According to GGA-PBEsol, cubic O3 Ti1 V1 [Pm-3m] (under 4 GPa pressure) has a cell volume per atom of 10.7 Å³ per atom.
According to GGA-PBEsol, monoclinic Al1 Mg1 Mo4 [C2/m] (biaxial ε∥ = +2.4%, (001) plane) has a cell volume per atom of 16.3 Å³ per atom.
At the PET-MAD-S 1.6 (machine-learned potential) level, cubic Mg3 O4 Zn1 [Pm-3m] (+2.4% strain applied along the [111] axis) shows a cell volume per atom of 9.5 Å³ per atom.
According to GFN1-xTB (tight binding), rhombohedral Al2 As1 P1 [R3m] (-0.5% strain applied along the [1-100] axis) has a cell volume per atom of 21.4 Å³ per atom.
According to GGA-PBE, rhombohedral Cd4 Mg2 S7 Zn1 [R-3m] (biaxial ε∥ = -1%, (0001) plane) has a cell volume per atom of 19.1 Å³ per atom.
At the GGA-PBE level, HfWO5 [Pc] shows a cell volume per atom of 14.2 Å³ per atom.
At the GGA-PBEsol level, monoclinic As3 P1 Ta2 [Cm] shows a cell volume per atom of 17.2 Å³ per atom.
According to MACE-MPA-0 (machine-learned potential), cubic Hf1 O6 Pb2 Ti1 [Fm-3m] (biaxial ε∥ = +2%, (001) plane) has a cell volume per atom of 13.8 Å³ per atom.